Simulation summary

formula	symmetry	case	method	volume per atom [Å^3/atom]
Pt$_{5}$Cu$_{7}$	Cm	-1.5% (001) biaxial strain	MEAM (force field)	13.2
HfW$_{4}$Si$_{3}$C$_{8}$	P3m1	+3% (0001) biaxial strain	DFT (r2SCAN)	12.7